First-principles data

r2SCAN on r2SCAN+rVV10 geometries predicts that a surface Ta atom (bonded to 10 Ta, and to Cl of the adsorbate; level with the adsorbate-free surface's top heavy atom; one of 2 alike) beside the adsorbed product of the step AlCl3 → AlCl2* + Cl* on clean Ta(110) (surface coverage 0.81 nm⁻²) (remark: the product may have lower forms) has a net Bader charge of the tantalum atom in the ground state of 0.08 e and a q_Bader(Ta) with the core hole (hole charge included) of -0.60 e.